Simulation summary

1. grossular garnet Ca3Al2Si3O12: HSE06 theoretical smallest direct gap 7.07 eV
2. ThOS in P213, (110) surface: r²SCAN+rVV10 E_surf 1.09 J m-2
3. Cu2Sc2O5 in No. 33: PBEsol ΔHf -2.23 eV per atom
4. Ga3VO7 in R3m: r2SCAN shear modulus 58 GPa, Young's modulus (Y) 155 GPa
5. Mg6B14O26(SO4) in No. 146: HSE06 theoretical smallest direct gap 5.64 eV
6. MgBe3O4 in I-42m: r2SCAN shear modulus 107 GPa, Young's modulus (Y) 270 GPa
7. Sr3Pt2(10-10) surface in No. 148: r2SCAN E_vac − EF 2.72 eV
8. Al4Sn3Ta3S20 in No. 1: r2SCAN ΔHf -0.85 eV per atom